Simulation summary

r²SCAN predicts that the tetragonal Sc4Bi2O (100) surface in I4/mmm, No. 139 (t_film = 4.3 Å) has a mean density of states in a window of roughly ±0.2 eV centred on EF of 1.182 states/eV per atom. PBEsol predicts that the (11-20) surface of YCuSi in P63/mmc (10.2 Å film) has a mean density of states in a window of roughly ±0.2 eV centred on EF of 0.465 states/eV per atom. PBEsol predicts that the tetragonal MgCoGe (100) surface in P4/nmm, No. 129 (t_film = 13.4 Å) has a mean density of states in a window of roughly ±0.2 eV centred on EF of 0.776 states/eV per atom. HSE03 predicts that cubic CoPtZn2 in Fm-3m, No. 225 has a mean density of states in a window of roughly ±0.2 eV centred on EF of 0.308 states/eV per atom and an average Fermi velocity of 7.167 10⁵ m/s. WC predicts that the orthorhombic LaYCo2 (010) surface in Amm2, No. 38 (t_film = 6.0 Å) has a mean density of states in a window of roughly ±0.2 eV centred on EF of 1.281 states/eV per atom. r2SCAN+SOC predicts that the (111) surface of Rb2WBr6 in Fm-3m (17.9 Å film) has a mean density of states in a window of roughly ±0.2 eV centred on EF of 1.010 states/eV per atom. WC predicts that a (100) thin film of MnAu3 (about 8 Å thick, with silver in place of the outermost gold) has a mean density of states in a window of roughly ±0.2 eV centred on EF of 0.530 states/eV per atom and a largest local magnetic moment (spin contribution) of 4.378 Bohr magnetons. AM05 gives the (110) surface of TiAuAl in I4mm (6.2 Å film) a mean density of states in a window of roughly ±0.2 eV centred on EF of 0.964 states/eV per atom. PBEsol predicts that tetragonal Sc3PdGa2 in P4/mmm, No. 123 has a mean density of states in a window of roughly ±0.2 eV centred on EF of 0.457 states/eV per atom, an isotropic shear modulus μ (Hill approximation) of 39.34 GPa, a Hill-averaged Young's modulus of 103.9 GPa, an elastic modulus C11 of 123.2 GPa, an elastic modulus C12 of 87.50 GPa and an elastic modulus C13 of 82.31 GPa. PBEsol gives Mg3Y2 in P4/mmm a mean density of states in a window of roughly ±0.2 eV centred on EF of 0.830 states/eV per atom, an isotropic shear modulus μ (Hill approximation) of 26.58 GPa, a Hill-averaged Young's modulus of 66.18 GPa, an elastic modulus C11 of 59.22 GPa, an elastic modulus C12 of 35.90 GPa and an elastic modulus C13 of 33.85 GPa. PBEsol predicts that the hexagonal AlTiSiN (11-20) surface in P63mc, No. 186 (t_film = 4.2 Å) (remark: doubtful: the cells may differ in a second way, such as a distortion that only some of them made, so their differences needn't come from the stated change) has a mean density of states in a window of roughly ±0.2 eV centred on EF of 0.654 states/eV per atom. PBEsol gives the orthorhombic nickel monosilicide (100) surface in Pmmn, No. 59 (t_film = 7.4 Å) a mean density of states in a window of roughly ±0.2 eV centred on EF of 0.479 states/eV per atom. LDA gives a (010) thin film of TaWMo2 (ca. 9 Å thick, in the ordered crystal's own setting, outermost Mo sites occupied by Ti) a mean density of states in a window of roughly ±0.2 eV centred on EF of 1.104 states/eV per atom. PBEsol predicts that the (101) surface of Ti4CrGe3 in I4/mcm (11.0 Å film) (remark: doubtful) has a mean density of states in a window of roughly ±0.2 eV centred on EF of 0.984 states/eV per atom, a spin polarisation of the electronic states near the Fermi level of -0.59 % and a largest local magnetic moment (spin contribution) of 1.460 Bohr magnetons. BEEF-vdW predicts that Ca3Ga2Ge2 in Immm has a mean density of states in a window of roughly ±0.2 eV centred on EF of 0.259 states/eV per atom. HISS predicts that tetragonal LaNiRuGe2 in I-4m2, No. 119 has a mean density of states in a window of roughly ±0.2 eV centred on EF of 0.268 states/eV per atom.